At the rev-vdW-DF2//PBE0-D3(BJ) level, the gas-phase reaction SiH4 → SiH2 + H2 (remark: the same calculation in ωB97M-V missed its lab check) shows a reaction enthalpy at 298 K of 229.0 kJ/mol.
According to DFT (r2SCAN), Al substituting for Co at the coincidence interface of Si-terminated CoSi2(111) with Ti(0001) (one solute atom per 0.86 nm², matched at 7:12 surface cells, rotated by 10.9°, Ti strained by -2.2% and -2.2%) (remark: not checked against measurements; an idealized interface, with no sites tried inside the Ti; the partner has distorted; the host has moments that may be an artifact; the interface was relaxed in a higher electronic state) has a segregation energy from a substitutional site in bulk CoSi2 (negative if bound) (most stable site) of -0.46 eV.
At the DFT (r2SCAN) level, GaAs (F-43m) with Ge on 6.25% of the As sites (1.4×10²¹ cm⁻³) (periodic array of neutral dopants, at the undoped r2SCAN lattice, no spin-orbit coupling) (remark: not checked against measurements) shows a Fermi level below the valence band edge (undoped host with as many holes in rigid bands) of 0.348 eV and a density of states at the Fermi level (undoped host with as many holes in rigid bands) of 6.4e+21 per eV per cm³.
According to PBE0-D3(BJ)//ωB97X-D3(BJ), the dissociation of an isolated TiH2F molecule into TiH2 and F⁻ upon capture of a free electron (remark: not checked against measurements) has a thermochemical threshold energy at 0 K of 2.94 eV.